Simulation summary

With DD-RSH-CAM, we obtain for vanadium replacing tellurium in α-TeO₂ a minimum V–O interatomic distance in charge state -3 of 1.89 angstrom and a distance of the V atom from the lattice site, charge -3 of 0.08 angstrom.
With HSE, we obtain for vanadium replacing hafnium in zircon-type HfSiO₄ a minimum V–O interatomic distance in charge state +1 of 1.96 angstrom, a distance of the V atom from the lattice site, charge +1 of 0.00 angstrom, a minimum V–O interatomic distance in charge state 0 of 2.05 angstrom, a distance of the V atom from the lattice site, charge 0 of 0.00 angstrom, a minimum V–O interatomic distance in charge state -1 of 2.01 angstrom and a distance of the V atom from the lattice site, charge -1 of 0.19 angstrom.